Simulation summary

BLYP run on (101̄0) YAl₂N₃ surface in P3̄m1, slab thickness = 13.4 Å finished: electron affinity (EA) = 1.79 eV
r²SCAN+SOC run on Mo₂SBr₂ in Cmcm, neutral Br_{S} (6-fold site), 30-site supercell, all Δμ = 0 relative to the elemental phases (remark: doubtful: it includes the strain energy of another functional's geometry) finished: energy of formation = 3.15 eV
r²SCAN+rVV10 run on MoSeTe in P63mc, sheet, 2 layers finished: cleaving energy = 0.42 J/m²
DFT-PBE run on (100) Ag₂PdO₂ surface in Immm, slab thickness = 10.7 Å finished: surface energy γ = 1.08 J/m²